Computed values

MgTaRu$_2$ (No. 123)
functional: PBEsol
density of electronic states g(E) within roughly 0.2 eV on either side of the Fermi level: 0.564 states/eV per atom
avg. Fermi velocity v$_F$: 4.638 10⁵ m/s
modulus of rigidity (Hill average): 93.64 GPa
E$_{Hill}$: 240.0 GPa
c$_{11}$: 364.4 GPa
c$_{12}$: 136.3 GPa

Sc$_2$Ni$_2$Ge (No. 71), +3% biaxial strain in the (010) plane, other dimensions held
functional: PBEsol
density of electronic states g(E) within roughly 0.2 eV on either side of the Fermi level: 0.773 states/eV per atom
energy relative to the unstrained structure: 23.18 meV atom⁻¹
average of the two in-plane principal stresses (tension taken as positive): 7.534 GPa

CoNiZnSn (No. 119), on the lattice of CoNiZnGe
functional: LDA
density of electronic states g(E) within roughly 0.2 eV on either side of the Fermi level: 0.554 states/eV per atom
avg. Fermi velocity v$_F$: 4.557 10⁵ m/s
maximum site-projected spin moment: 0.000 Bohr magnetons

PbMg$_2$ZnSeTe$_3$ (No. 38), on the lattice of HgMg2ZnSeTe3
functional: PBEsol
density of electronic states g(E) within roughly 0.2 eV on either side of the Fermi level: 0.217 states/eV per atom